Relaxed structures from a DFT study of Ga on Hf's site near the interface of amorphous HfO2 on amorphous InGa3Zn2O8

They can include metastable forms and reference structures, such as a clean host or a free molecule. Learned potentials proposed many of the starting structures, and made any amorphous part.

A periodic cell (Ga31Hf39In10O160Zn20, charge -1), relaxed in r2SCAN:
260
Lattice="11 0 0 0 11 0 0 0 25.96" pbc="T T T"
O 6.255 8.379 0.026
Ga 0.839 4.829 0.208
O 0.61 1.327 0.379
Ga 1.801 9.34 0.552
O 4.502 5.73 0.743
O 4.258 10.977 0.664
O 0.508 8.05 0.822
O 3.436 8.441 0.917
Zn 4.755 1.878 0.98
O 10.255 5.82 0.968
In 9.711 2.425 1.088
O 7.678 9.949 1.336
Zn 7.266 0.847 1.706
O 1.823 5.506 1.682
O 7.174 5.855 1.717
Zn 7.075 7.959 1.792
In 9.779 9.806 1.82
O 1.043 10.361 1.932
Ga 1.4 1.294 2.119
O 6.21 2.609 2.142
Zn 5.708 4.56 2.08
Ga 4.498 9.761 2.086
O 3.156 2.022 2.175
Ga 0.504 6.773 2.272
O 9.033 7.777 2.333
O 0.592 3.042 2.374
O 9.346 0.847 2.461
Ga 8.893 5.594 2.532
In 3.466 6.754 2.472
O 8.883 3.709 2.556
Zn 2.636 3.836 2.7
O 5.237 8.07 2.855
O 5.768 0.05 2.973
O 1.707 7.852 3.16
O 4.249 4.882 3.376
O 3.351 10.157 3.477
Zn 7.547 2.845 3.63
O 10.591 5.796 3.568
Zn 4.057 1.004 3.705
Ga 1.508 9.665 3.723
Ga 0.184 4.072 3.888
O 10.324 9.636 3.971
O 1.195 0.76 4.052
O 8.18 6.048 4.29
Ga 6.77 10.65 4.443
In 10.111 0.793 4.493
In 9.09 7.94 4.492
O 1.914 4.274 4.567
Ga 5.486 7.866 4.699
O 7.129 8.885 4.677
O 8.044 0.983 4.901
O 3.492 6.884 4.855
O 10.271 2.95 5.02
O 6.622 3.545 5.115
Ga 3.494 5.034 5.169
O 3.693 1.988 5.258
Ga 7.245 5.173 5.566
O 1.652 9.335 5.583
O 5.912 6.414 5.707
O 5.889 0.277 5.929
In 1.929 1.228 6.025
Ga 2.791 8.033 6.091
Zn 5.083 2.876 6.197
O 4.611 8.692 6.301
O 10.861 0.332 6.532
O 9.77 7.914 6.453
Ga 7.497 1.118 6.739
Zn 0.065 9.317 6.704
Ga 10.49 3.4 6.786
O 4.112 4.521 6.843
Ga 4.795 10.378 7.075
O 10.617 5.164 7.173
O 1.085 2.636 7.336
O 8.005 5.166 7.273
O 3.102 0.029 7.387
Zn 5.673 7.231 7.395
O 6.363 2.316 7.584
O 9.129 2.331 7.55
Ga 9.189 6.598 7.608
O 2.109 7.422 7.676
O 8.384 10.776 7.726
Ga 9.99 0.657 8.19
Zn 0.989 5.872 8.222
O 7.424 7.619 8.191
O 5.879 10.391 8.529
O 0.533 9.818 8.62
In 7.749 3.593 8.7
Ga 4.253 4.655 8.788
Ga 7.529 9.408 8.784
O 4.605 6.649 8.884
Ga 2.304 10.369 8.921
Zn 1.79 2.652 9.053
O 3.823 2.856 9.131
Zn 5.592 1.442 9.164
O 10.317 6.821 9.162
Ga 2.913 7.4 9.416
O 2.427 5.453 9.537
O 6.074 4.617 9.597
O 3.567 9.18 9.559
O 9.068 9.189 9.905
O 2.031 0.795 10
O 10.05 1.047 10.001
Ga 10.857 8.706 9.983
O 7.266 2.027 10.115
In 6.409 6.664 10.148
O 8.937 4.133 10.47
O 6.536 8.887 10.473
Ga 9.66 5.836 10.645
O 1.447 7.82 10.581
O 4.92 0.67 10.75
Ga 4.929 9.851 10.736
O 1.213 3.174 10.802
Ga 8.462 0.972 11.013
O 8.247 6.83 11.119
Zn 0.583 0.457 11.206
In 3.442 2.053 11.164
Ga 1.916 4.879 11.358
Zn 7.283 3.531 11.575
O 3.601 4.109 11.642
Ga 8.142 8.752 11.575
O 0.084 5.362 11.678
O 0.156 9.617 11.766
O 5.22 6.706 11.852
O 8.396 10.54 12.083
In 10.42 3.178 12.151
O 4.559 9.346 12.44
O 8.384 2.151 12.537
Ga 4.811 5.106 12.516
Ga 1.2 8.163 12.499
O 2.155 6.407 12.827
O 3.035 1.058 12.904
O 0.097 1.293 12.905
O 6.209 4.035 13.028
Zn 5.814 8.072 13.218
O 7.699 8.25 13.282
O 10.66 7.486 13.379
Zn 9.953 10.539 13.354
O 1.269 3.728 13.453
O 9.658 4.419 13.738
Zn 3.712 10.329 13.765
Hf 0.306 5.604 13.858
O 2.177 8.715 14.088
Ga 7.648 1.523 14.183
Hf 1.775 1.925 14.158
O 4.235 5.265 14.304
Zn 9.015 7.649 14.517
Hf 3.192 6.982 14.7
O 8.515 0.04 14.789
O 5.926 1.999 14.812
O 4.996 7.808 14.96
O 0.023 10.44 15.033
Hf 5.539 3.996 15.104
O 2.793 0.095 15.358
O 8.729 2.472 15.391
O 1.679 5.746 15.387
O 5.386 10.397 15.405
O 3.255 2.749 15.466
O 7.109 5.136 15.627
O 10.112 6.125 15.599
Hf 9.024 4.397 15.762
O 0.651 1.883 15.86
Hf 9.868 0.865 16.1
Hf 4.552 1.04 16.119
O 7.944 8.006 16.102
Hf 1.473 9.537 16.053
Hf 6.078 8.838 16.483
O 2.678 7.776 16.591
O 10.974 8.175 16.792
O 10.923 4.105 16.934
O 5.348 3.931 17.106
Hf 0.683 6.284 17.083
Hf 1.821 3.032 17.156
O 5.864 1.17 17.646
O 5.391 7.166 17.562
O 9.947 10.422 17.551
O 8.405 4.351 17.695
Hf 9.076 8.518 17.742
Hf 6.743 5.611 17.84
O 2.1 10.183 17.827
O 9.468 1.85 17.918
O 3.419 1.869 17.881
O 7.393 9.682 17.942
O 2.129 4.864 18.039
O 4.882 9.653 18.104
Hf 3.593 8.092 18.46
O 0.999 1.939 18.661
O 8.149 6.865 18.672
Hf 5.204 2.814 18.848
Hf 10.026 3.656 18.832
O 10.695 5.769 18.857
O 1.582 7.525 18.991
Hf 6.301 10.888 19.245
Hf 9.943 0.442 19.29
Hf 2.561 0.52 19.305
O 5.992 4.757 19.469
O 10.067 8.425 19.566
O 3.773 6.482 19.72
O 6.847 2.089 19.818
Hf 1.716 5.638 19.941
O 4.532 0.935 20.012
O 3.111 9.435 20.123
O 0.677 10.801 20.146
O 8.791 4.523 20.211
O 8.261 10.796 20.161
O 4.085 3.44 20.444
O 0.626 3.962 20.367
Hf 9.403 6.491 20.409
O 9.747 2.115 20.498
Hf 0.892 8.785 20.529
O 6.063 9.725 20.991
O 2.28 1.603 21.178
Hf 4.692 5.31 21.195
Hf 7.609 3.238 21.273
O 0.349 6.792 21.269
O 8.003 7.669 21.324
Hf 0.483 2.326 21.521
O 2.598 5.575 21.768
Hf 8.036 9.607 21.832
Hf 4.281 9.025 21.874
O 10.215 9.481 21.939
Hf 4.145 1.993 21.997
O 6.6 4.878 21.991
O 5.243 7.164 22.043
O 2.212 8.427 22.184
O 9.095 5.679 22.446
O 6.176 2.127 22.504
O 4.15 10.945 22.525
O 4.199 3.964 22.911
Hf 7.203 6.643 22.94
O 8.652 2.805 22.967
O 0.423 3.481 23.142
Hf 1.575 6.741 23.086
O 0.367 0.933 23.241
O 7.188 8.668 23.529
O 8.617 10.753 23.506
Hf 10.61 10.148 23.747
Hf 9.599 4.388 23.893
O 3.129 1.708 24.035
O 0.254 8.187 23.966
O 4.246 8.912 24.02
Hf 7.068 2.182 24.391
O 3.064 6.353 24.417
O 0.276 5.781 24.536
O 5.766 5.944 24.475
Hf 3.885 10.854 24.558
O 6.031 0.293 24.685
Hf 1.226 2.175 24.654
O 8.466 6.507 24.725
Hf 4.104 4.468 24.791
O 1.891 10.269 24.95
O 7.987 3.9 25.09
Hf 7.458 9.948 25.167
O 5.387 2.99 25.402
Hf 10.15 7.346 25.412
Hf 4.609 7.441 25.353
O 10.637 3.489 25.534
O 2.296 3.812 25.482
O 9.564 9.403 25.523
Zn 7.163 5.462 25.82
O 8.174 1.255 25.885

A periodic cell (Ga31Hf39In10O160Zn20, charge -1), relaxed in HSE06:
260
Lattice="11 0 0 0 11 0 0 0 25.96" pbc="T T T"
O 6.256 8.388 0.024
Ga 0.825 4.841 0.194
O 0.604 1.338 0.389
Ga 1.793 9.344 0.566
O 4.493 5.748 0.733
O 4.275 10.982 0.663
O 0.505 8.052 0.816
O 3.433 8.454 0.917
Zn 4.748 1.887 0.993
O 10.248 5.836 0.957
In 9.713 2.431 1.1
O 7.688 9.96 1.319
Zn 7.269 0.853 1.699
O 1.814 5.511 1.662
O 7.176 5.855 1.726
Zn 7.074 7.967 1.793
In 9.764 9.815 1.838
O 1.017 10.363 1.938
Ga 1.386 1.294 2.132
O 6.215 2.607 2.146
Zn 5.718 4.563 2.114
Ga 4.497 9.769 2.09
O 3.139 2.022 2.176
Ga 0.501 6.772 2.26
O 0.583 3.035 2.383
O 9.025 7.79 2.351
O 9.341 0.855 2.471
In 3.459 6.762 2.458
O 8.886 3.719 2.553
Ga 8.888 5.603 2.554
Zn 2.616 3.841 2.686
O 5.227 8.076 2.852
O 5.767 0.047 2.979
O 1.707 7.854 3.139
O 4.226 4.896 3.353
O 10.595 5.789 3.547
O 3.331 10.168 3.456
Zn 7.56 2.849 3.642
Zn 4.039 1.004 3.706
Ga 1.498 9.665 3.72
Ga 0.175 4.071 3.889
O 10.299 9.649 3.975
O 1.18 0.758 4.066
O 8.205 6.051 4.323
Ga 6.772 10.664 4.449
In 10.105 0.791 4.513
O 1.906 4.288 4.55
In 9.074 7.956 4.506
Ga 5.49 7.863 4.691
O 7.124 8.898 4.658
O 3.503 6.891 4.838
O 8.044 0.994 4.917
O 10.279 2.948 5.027
O 6.6 3.597 5.076
Ga 3.479 5.047 5.146
O 3.679 1.982 5.262
Ga 7.264 5.181 5.611
O 1.629 9.315 5.566
O 5.94 6.439 5.72
O 5.892 0.285 5.927
In 1.916 1.249 6.029
Ga 2.796 8.043 6.065
Zn 5.083 2.893 6.171
O 4.605 8.707 6.264
O 9.769 7.919 6.453
O 10.857 0.352 6.566
Zn 0.059 9.34 6.722
Ga 7.484 1.133 6.761
Ga 10.484 3.414 6.79
O 4.092 4.535 6.811
O 10.654 5.18 7.132
Ga 4.793 10.381 7.051
O 1.083 2.649 7.341
O 8.046 5.133 7.306
O 3.1 0.026 7.363
Zn 5.689 7.278 7.394
O 6.348 2.342 7.552
O 9.13 2.373 7.57
Ga 9.216 6.577 7.589
O 2.146 7.419 7.652
O 8.395 10.779 7.709
Ga 9.947 0.73 8.206
Zn 1.032 5.882 8.171
O 7.444 7.622 8.197
O 5.876 10.341 8.5
O 0.593 9.772 8.626
Ga 4.29 4.671 8.737
In 7.723 3.563 8.826
Ga 7.557 9.413 8.775
O 4.621 6.694 8.877
Ga 2.331 10.381 8.911
Zn 1.858 2.64 9.032
Zn 5.629 1.397 9.142
O 3.85 2.883 9.141
O 10.348 6.799 9.143
Ga 2.938 7.419 9.389
O 6.069 4.676 9.489
O 2.474 5.456 9.502
O 3.57 9.194 9.575
O 7.389 1.791 9.865
O 9.1 9.146 9.898
O 2.075 0.801 9.998
O 10.101 1.063 10.021
Ga 10.897 8.684 9.971
In 6.438 6.665 10.119
O 6.57 8.889 10.47
O 8.994 4.123 10.569
Ga 9.727 5.839 10.621
O 1.475 7.77 10.577
O 4.935 0.661 10.737
Ga 4.954 9.848 10.724
O 1.311 3.194 10.8
Ga 8.467 1.021 11.039
O 8.275 6.774 11.124
Zn 0.609 0.396 11.162
In 3.492 2.062 11.16
Ga 1.995 4.927 11.299
Ga 8.174 8.758 11.557
O 3.63 4.101 11.699
O 0.153 5.347 11.654
O 0.197 9.578 11.742
O 5.297 6.661 11.853
In 10.575 3.129 12.075
O 8.466 10.545 12.064
Zn 7.941 4.126 12.339
O 4.58 9.328 12.422
Ga 4.875 5.078 12.536
Ga 1.219 8.14 12.491
O 8.371 2.159 12.552
O 2.161 6.386 12.832
O 3.1 1.092 12.917
O 0.153 1.255 12.873
O 6.278 4.101 13.177
Zn 5.837 8.058 13.201
O 7.727 8.245 13.252
Zn 9.964 10.553 13.347
O 10.676 7.468 13.364
O 1.157 3.67 13.545
O 9.504 4.502 13.579
Zn 3.752 10.329 13.749
Hf 0.298 5.582 13.821
O 2.184 8.701 14.084
Ga 7.64 1.526 14.184
Hf 1.786 1.854 14.178
O 4.221 5.251 14.309
Zn 9.023 7.642 14.503
Hf 3.194 6.973 14.695
O 8.504 0.054 14.805
O 5.931 1.998 14.858
O 5.008 7.787 14.948
O 0.025 10.438 15.027
Hf 5.48 3.98 15.164
O 2.778 0.089 15.333
O 8.788 2.488 15.338
O 1.659 5.757 15.362
O 5.364 10.374 15.405
O 3.272 2.734 15.476
O 10.109 6.065 15.554
O 7.084 5.105 15.698
Hf 9.001 4.385 15.804
O 0.668 1.85 15.885
Hf 1.469 9.515 16.048
Hf 9.869 0.854 16.101
Hf 4.545 1.011 16.134
O 7.953 8.001 16.094
Hf 6.076 8.81 16.48
O 2.685 7.768 16.585
O 10.963 8.138 16.77
O 10.914 4.088 16.934
Hf 0.673 6.248 17.069
Hf 1.818 3.011 17.162
O 5.322 3.942 17.168
O 9.949 10.403 17.545
O 5.4 7.145 17.568
O 5.853 1.155 17.657
O 8.413 4.332 17.711
Hf 9.07 8.505 17.742
O 2.109 10.173 17.806
O 3.411 1.849 17.883
O 9.468 1.833 17.913
Hf 6.731 5.581 17.876
O 7.386 9.661 17.935
O 2.111 4.858 18.023
O 4.884 9.625 18.096
Hf 3.591 8.07 18.46
O 0.998 1.935 18.664
O 8.151 6.847 18.671
Hf 5.192 2.783 18.878
Hf 10.045 3.633 18.852
O 10.697 5.747 18.861
O 1.584 7.51 18.987
Hf 6.295 10.864 19.245
Hf 9.941 0.425 19.284
Hf 2.554 0.502 19.305
O 6.024 4.704 19.522
O 10.066 8.404 19.56
O 3.768 6.444 19.705
O 6.836 2.06 19.835
Hf 1.712 5.628 19.936
O 4.52 0.92 20.009
O 3.112 9.416 20.113
O 0.679 10.775 20.121
O 8.26 10.772 20.146
O 8.806 4.5 20.222
O 0.633 3.947 20.37
Hf 9.4 6.48 20.409
O 9.778 2.088 20.487
O 4.076 3.429 20.461
Hf 0.887 8.768 20.524
O 6.062 9.724 20.993
O 2.273 1.582 21.176
Hf 4.673 5.304 21.218
Hf 7.558 3.267 21.269
O 0.349 6.784 21.264
O 8.005 7.667 21.324
Hf 0.485 2.315 21.53
O 2.589 5.58 21.766
Hf 8.039 9.601 21.828
Hf 4.278 9.03 21.879
O 10.218 9.481 21.933
Hf 4.129 1.99 22.015
O 6.576 4.892 22.019
O 5.229 7.169 22.032
O 2.209 8.425 22.173
O 9.079 5.683 22.445
O 6.152 2.146 22.512
O 4.149 10.947 22.534
O 8.622 2.823 22.946
O 4.176 3.967 22.922
Hf 7.196 6.654 22.944
O 0.405 3.47 23.147
Hf 1.573 6.747 23.086
O 0.367 0.932 23.25
O 7.181 8.677 23.519
O 8.624 10.739 23.501
Hf 10.61 10.144 23.744
Hf 9.589 4.386 23.883
O 3.116 1.702 24.037
O 0.259 8.191 23.963
O 4.24 8.919 24.019
Hf 7.052 2.201 24.395
O 3.062 6.365 24.415
O 0.267 5.784 24.523
O 5.76 5.96 24.478
Hf 3.884 10.855 24.568
O 6.039 0.302 24.684
Hf 1.216 2.182 24.666
O 8.463 6.526 24.719
Hf 4.096 4.486 24.8
O 1.899 10.275 24.97
O 7.976 3.918 25.07
Hf 7.462 9.952 25.158
O 5.372 3.003 25.407
Hf 10.151 7.351 25.407
Hf 4.607 7.452 25.359
O 10.624 3.495 25.538
O 2.284 3.821 25.473
O 9.566 9.403 25.517
Zn 7.17 5.482 25.822
O 8.173 1.287 25.883

A periodic cell (Ga31Hf39In10O160Zn20, charge -1), relaxed in HSE06:
260
Lattice="11 0 0 0 11 0 0 0 25.96" pbc="T T T"
O 6.256 8.383 0.025
Ga 0.837 4.841 0.189
O 0.615 1.338 0.39
Ga 1.796 9.345 0.561
O 4.498 5.746 0.738
O 4.271 10.982 0.663
O 0.504 8.056 0.822
O 3.435 8.451 0.914
Zn 4.748 1.887 0.986
O 10.253 5.835 0.958
In 9.724 2.427 1.098
O 7.69 9.957 1.319
Zn 7.271 0.85 1.692
O 1.817 5.506 1.665
O 7.179 5.852 1.716
Zn 7.073 7.961 1.79
In 9.77 9.808 1.831
O 1.03 10.362 1.939
Ga 1.396 1.291 2.131
O 6.21 2.611 2.145
Zn 5.706 4.569 2.086
Ga 4.495 9.767 2.086
O 3.147 2.023 2.183
Ga 0.505 6.769 2.261
O 9.026 7.787 2.345
O 0.591 3.03 2.391
O 9.351 0.849 2.466
Ga 8.896 5.599 2.535
In 3.463 6.758 2.457
O 8.889 3.714 2.55
Zn 2.621 3.84 2.696
O 5.223 8.074 2.856
O 5.769 0.047 2.973
O 1.715 7.847 3.14
O 4.232 4.897 3.365
O 10.597 5.787 3.549
O 3.341 10.163 3.464
Zn 7.549 2.855 3.626
Zn 4.045 1.005 3.706
Ga 1.508 9.657 3.72
Ga 0.181 4.069 3.891
O 10.307 9.638 3.97
O 1.19 0.751 4.068
O 8.198 6.051 4.297
Ga 6.767 10.65 4.44
In 10.111 0.786 4.496
In 9.073 7.951 4.495
O 1.911 4.281 4.564
Ga 5.475 7.865 4.696
O 7.118 8.886 4.663
O 8.047 0.967 4.91
O 3.494 6.889 4.858
O 10.281 2.943 5.025
O 6.623 3.562 5.106
Ga 3.484 5.045 5.16
O 3.692 1.967 5.277
Ga 7.252 5.183 5.569
O 1.637 9.307 5.571
O 5.921 6.424 5.703
O 5.89 0.267 5.928
In 1.926 1.226 6.03
Ga 2.792 8.032 6.092
Zn 5.086 2.886 6.191
O 4.607 8.693 6.294
O 9.76 7.909 6.448
O 10.85 0.326 6.54
Ga 7.484 1.104 6.737
Zn 0.063 9.314 6.711
Ga 10.495 3.398 6.787
O 4.109 4.526 6.83
Ga 4.793 10.375 7.071
O 10.627 5.157 7.17
O 1.077 2.614 7.342
O 8.016 5.164 7.27
O 3.094 0.009 7.376
Zn 5.674 7.232 7.394
O 6.371 2.312 7.58
O 9.129 2.344 7.555
Ga 9.198 6.59 7.604
O 2.125 7.413 7.675
O 8.375 10.783 7.736
Ga 9.97 0.68 8.177
Zn 0.989 5.884 8.223
O 7.421 7.617 8.192
O 5.88 10.384 8.518
O 0.559 9.789 8.623
In 7.745 3.596 8.7
Ga 4.257 4.659 8.777
Ga 7.532 9.399 8.784
O 4.606 6.651 8.887
Ga 2.312 10.364 8.922
Zn 1.805 2.644 9.055
O 3.826 2.867 9.141
Zn 5.614 1.433 9.169
O 10.314 6.805 9.162
Ga 2.916 7.398 9.416
O 2.433 5.449 9.537
O 6.076 4.632 9.565
O 3.565 9.178 9.571
O 9.076 9.171 9.899
O 2.046 0.791 9.999
O 10.05 1.034 9.987
Ga 10.868 8.702 9.986
O 7.276 2.034 10.123
In 6.408 6.661 10.148
O 8.93 4.136 10.464
O 6.539 8.886 10.466
Ga 9.659 5.829 10.647
O 1.45 7.801 10.584
O 4.918 0.663 10.743
Ga 4.932 9.847 10.736
O 1.2 3.172 10.8
Ga 8.475 0.981 11.013
O 8.245 6.828 11.102
Zn 0.583 0.453 11.19
In 3.453 2.046 11.162
Ga 1.913 4.867 11.344
Zn 7.314 3.537 11.594
Ga 8.146 8.752 11.562
O 3.589 4.092 11.659
O 0.084 5.355 11.681
O 0.175 9.607 11.757
O 5.234 6.68 11.852
O 8.417 10.539 12.063
In 10.444 3.178 12.177
O 4.571 9.341 12.435
O 8.404 2.147 12.543
Ga 4.802 5.091 12.522
Ga 1.203 8.15 12.501
O 2.159 6.399 12.835
O 3.055 1.069 12.904
O 0.113 1.288 12.895
O 6.206 4.029 13.028
Zn 5.822 8.06 13.209
O 7.709 8.249 13.264
Zn 9.964 10.551 13.35
O 10.669 7.478 13.38
O 1.263 3.715 13.465
O 9.668 4.416 13.745
Zn 3.732 10.33 13.762
Hf 0.319 5.6 13.859
O 2.182 8.706 14.091
Ga 7.66 1.529 14.19
Hf 1.784 1.908 14.161
O 4.252 5.263 14.314
Zn 9.008 7.636 14.509
Hf 3.199 6.979 14.703
O 8.531 0.049 14.781
O 5.939 2 14.821
O 5.001 7.807 14.956
O 0.035 10.446 15.041
Hf 5.563 3.999 15.107
O 2.792 0.099 15.347
O 8.738 2.47 15.397
O 1.685 5.749 15.39
O 5.375 10.394 15.419
O 3.252 2.738 15.472
O 7.13 5.128 15.637
O 10.124 6.117 15.6
Hf 9.047 4.388 15.774
O 0.655 1.887 15.86
Hf 9.878 0.862 16.103
Hf 4.551 1.042 16.122
O 7.95 8.01 16.104
Hf 1.482 9.532 16.052
Hf 6.08 8.83 16.488
O 2.688 7.775 16.591
O 10.983 8.171 16.795
O 10.929 4.102 16.941
O 5.364 3.926 17.108
Hf 0.687 6.278 17.084
Hf 1.825 3.027 17.155
O 5.403 7.154 17.56
O 9.947 10.419 17.552
O 5.86 1.162 17.652
O 8.42 4.349 17.701
Hf 9.08 8.516 17.742
Hf 6.753 5.597 17.846
O 2.124 10.18 17.817
O 9.483 1.845 17.921
O 3.426 1.871 17.881
O 7.396 9.677 17.939
O 2.125 4.862 18.037
O 4.896 9.63 18.114
Hf 3.598 8.081 18.462
O 1.014 1.931 18.656
O 8.158 6.86 18.672
Hf 10.037 3.65 18.842
Hf 5.209 2.804 18.852
O 10.706 5.761 18.866
O 1.59 7.518 18.992
Hf 6.301 10.877 19.244
Hf 9.947 0.437 19.29
Hf 2.562 0.518 19.3
O 6.007 4.737 19.476
O 10.071 8.416 19.566
O 3.772 6.462 19.711
O 6.844 2.081 19.828
Hf 1.717 5.633 19.939
O 4.53 0.931 20.008
O 3.118 9.422 20.12
O 0.686 10.789 20.13
O 8.803 4.513 20.218
O 8.265 10.788 20.155
O 4.096 3.435 20.449
O 0.634 3.953 20.369
Hf 9.405 6.489 20.407
O 9.774 2.103 20.494
Hf 0.895 8.779 20.525
O 6.07 9.729 20.994
O 2.284 1.597 21.177
Hf 4.685 5.309 21.198
Hf 7.586 3.257 21.273
O 0.354 6.792 21.268
O 8.012 7.671 21.328
Hf 0.492 2.323 21.526
O 2.598 5.582 21.766
Hf 8.042 9.607 21.828
Hf 4.286 9.032 21.875
O 10.223 9.487 21.936
Hf 4.146 1.991 21.998
O 6.589 4.891 21.993
O 5.239 7.17 22.033
O 2.215 8.429 22.177
O 9.085 5.68 22.448
O 6.171 2.143 22.513
O 4.158 10.949 22.532
O 4.19 3.964 22.91
Hf 7.199 6.652 22.937
O 8.64 2.814 22.955
O 0.417 3.473 23.148
Hf 1.579 6.751 23.081
O 0.372 0.935 23.25
O 7.181 8.677 23.518
O 8.625 10.741 23.506
Hf 10.614 10.149 23.744
Hf 9.601 4.385 23.882
O 3.126 1.705 24.038
O 0.265 8.195 23.966
O 4.245 8.919 24.019
Hf 7.062 2.2 24.396
O 3.066 6.361 24.415
O 0.274 5.787 24.525
O 5.761 5.956 24.474
Hf 3.889 10.858 24.563
O 6.044 0.303 24.692
Hf 1.227 2.18 24.663
O 8.465 6.537 24.718
Hf 4.102 4.481 24.784
O 1.903 10.278 24.967
O 7.981 3.923 25.064
Hf 7.463 9.944 25.156
O 5.38 3.005 25.407
Hf 10.156 7.353 25.406
Hf 4.607 7.45 25.353
O 10.634 3.496 25.54
O 2.293 3.821 25.47
O 9.57 9.405 25.518
Zn 7.175 5.485 25.812
O 8.182 1.294 25.889
